DFT results

| Compound | Space group | Method | Remark | E$_{mix}$ (ref. Ta$_{2}$Se and Ta$_{2}$S, both P4/nmm) [meV per atom] |
|---|---|---|---|---|
| Ta8SeS3 | I4mm | MACE-MPA-0 (machine-learned potential) | doubtful: it includes the strain energy of another functional's geometry | 10.21 |
| SSeTa$_{4}$ | Imma, orthorhombic | MACE-MPA-0 (machine-learned potential) | doubtful: it includes the strain energy of another functional's geometry | 5.171 |